DFT results

bare Ir(111), ordered monolayer of the carboxylic acid C19H38O2 (R-COOH → RCOO* + ½ H2, R = octadecyl), 5.24 molecules per nm², 1 per cell
functional: BEEF-vdW on rev-vdW-DF2 geometries
remark: not checked against measurements; a thicker slab probably binds a little more strongly
reaction energy per molecule (from the uncoated surface and the gas, negative if favourable): -1.60 eV

bare Cu(111) substrate, ordered monolayer of the thiol C6H5F9S (R-SH → RS* + ½ H2, R = 1H,1H,2H,2H-perfluorohexyl), 2.6 × 10¹⁴ molecules/cm², 1 per cell
functional: r²SCAN+rVV10 on rev-vdW-DF2 geometries
remark: not checked against measurements; without the metal adatoms that real thiolates bind
reaction energy per molecule (from the uncoated surface and the gas, negative if favourable): -1.72 eV

bare Ru(0001) substrate, ordered monolayer of the thiol C4H10S (R-SH → RS* + ½ H2, R = butyl), 4.54 × 10¹⁴ molecules/cm², 2 per cell
functional: optB88-vdW on rev-vdW-DF2 geometries
remark: not checked against measurements
reaction energy per molecule (from the uncoated surface and the gas, negative if favourable): -2.40 eV

bare W(110) substrate, ordered monolayer of the sulfonic acid C12H26O3S (R-SO3H → RSO3* + ½ H2, R = dodecyl), 4.72 × 10¹⁴ molecules/cm², 1 per cell
functional: BEEF-vdW on rev-vdW-DF2 geometries
remark: not checked against measurements
reaction energy per molecule (from the uncoated surface and the gas, negative if favourable): -2.83 eV
work function of the uncoated surface: 5.07 eV

clean (001) surface of monoclinic HfO2, ordered monolayer of the thiol C2H6S (R-SH → RS* + H*, R = ethyl, H* on a surface anion), 2.53 × 10¹⁴ molecules/cm², 2 per cell
functional: optB88-vdW on rev-vdW-DF2 geometries
remark: not checked against measurements
reaction energy per molecule (from the uncoated surface and the gas, negative if favourable): -1.83 eV

Al2O3(0001) (α phase, clean surface), ordered monolayer of the sulfonic acid C18H38O3S (R-SO3H → RSO3* + H*, R = octadecyl, H* on a surface anion), 3.41 × 10¹⁴ molecules/cm², 2 per cell
functional: optB88-vdW on rev-vdW-DF2 geometries
remark: not checked against measurements
reaction energy per molecule (from the uncoated surface and the gas, negative if favourable): -5.15 eV

bare Ag(111) substrate, ordered monolayer of the carboxylic acid C19H38O2 (R-COOH → RCOO* + ½ H2, R = octadecyl), 5.56 × 10¹⁴ molecules/cm², 2 per cell
functional: r²SCAN+rVV10 on rev-vdW-DF2 geometries
remark: not checked against measurements
reaction energy per molecule (from the uncoated surface and the gas, negative if favourable): -1.98 eV
work function of the uncoated surface: 4.53 eV

bare Mo(110) substrate, ordered monolayer of the carboxylic acid C5H10O2 (R-COOH → RCOO* + ½ H2, R = butyl), 4.09 × 10¹⁴ molecules/cm², 2 per cell
functional: rev-vdW-DF2
remark: not checked against measurements; a carboxylate has bent over, and binds through its carbon too
reaction energy per molecule (from the uncoated surface and the gas, negative if favourable): -2.57 eV
reaction energy per area (from the uncoated surface and the gas, negative if favourable): -10.5 eV/nm²

bare Au(111) substrate, ordered monolayer of the thiol C10H5F17S (R-SH → RS* + ½ H2, R = 1H,1H,2H,2H-perfluorodecyl), 2.29 × 10¹⁴ molecules/cm², 1 per cell
functional: optB88-vdW on rev-vdW-DF2 geometries
remark: not checked against measurements; without the metal adatoms that real thiolates bind; without the herringbone reconstruction
reaction energy per molecule (from the uncoated surface and the gas, negative if favourable): -1.70 eV

SiO2(101) (α-cristobalite, 4.9 single Si-OH/nm²), ordered monolayer of the aminosilane C8H21NSi (O-H* + R-SiMe2(NMe2) → O-SiMe2R* + HNMe2, R = butyl), 2.45 × 10¹⁴ molecules/cm², 2 per cell
functional: r²SCAN+rVV10 on rev-vdW-DF2 geometries
remark: not checked against measurements
reaction energy per molecule (from the uncoated surface and the gas, negative if favourable): -1.11 eV

pristine anatase TiO2(101), ordered monolayer of the sulfonic acid C8H18O3S (R-SO3H → RSO3* + H*, R = octyl, H* on a surface anion), 5.17 × 10¹⁴ molecules/cm², 2 per cell
functional: r²SCAN+rVV10 on rev-vdW-DF2 geometries
remark: not checked against measurements
reaction energy per molecule (from the uncoated surface and the gas, negative if favourable): -2.22 eV

adsorbate-free TiN(100), ordered monolayer of the phosphonic acid C8H19O3P (R-PO(OH)2 → RPO3* + H2, R = octyl), 4.48 × 10¹⁴ molecules/cm², 2 per cell
functional: r²SCAN+rVV10 on rev-vdW-DF2 geometries
remark: not checked against measurements
reaction energy per molecule (from the uncoated surface and the gas, negative if favourable): -3.55 eV
work function of the uncoated surface: 2.79 eV

H/Si(111) (1 ML, on-top sites), ordered monolayer of the alkene C12H7F17 (Si-H* + R-CH=CH2 → Si-CH2CH2R*, R = 1H,1H,2H,2H-perfluorodecyl), 2.61 × 10¹⁴ molecules/cm², 1 per cell
functional: r²SCAN+rVV10 on rev-vdW-DF2 geometries
remark: not checked against measurements
reaction energy per molecule (from the uncoated surface and the gas, negative if favourable): -2.17 eV

bare Co(0001), ordered monolayer of the carboxylic acid C9H18O2 (R-COOH → RCOO* + ½ H2, R = octyl), 4.76 molecules per nm², 1 per cell
functional: r²SCAN+rVV10 on rev-vdW-DF2 geometries
remark: not checked against measurements
reaction energy per molecule (from the uncoated surface and the gas, negative if favourable): -1.71 eV
work function of the uncoated surface: 5.11 eV